Calculated properties

Calculations on a Zn atom (bonded to 4 O; 3.91 Å from the defect) at an O vacancy holding one H (charge -1; as H on metal; the missing O was bonded to 1 In, 1 Ga and 2 Zn; nearest metals Zn at 1.8 Å, In at 2.0 Å, Ga at 2.2 Å, Zn at 2.3 Å and In at 3.4 Å) in non-crystalline InGaZnO4 formed by cooling at 270 kelvin per picosecond with r2SCAN meta-GGA (remark: not checked against measurements; a learned potential made the glass; it may ionize in a larger cell; metals trap two of the electrons, and in HSE06 such forms are almost never as stable as charge +1; includes a lasting rearrangement of the glass; without the cell's charged background, about 0.2 eV higher per unit of positive charge; with the core hole its sign may differ) yield an initial-state Zn 1s binding-energy shift (relative to its element's mean in the defect-free film) of -0.24 eV and an initial-state Zn 1s binding-energy shift (relative to the same atom without the defect) of -0.26 eV.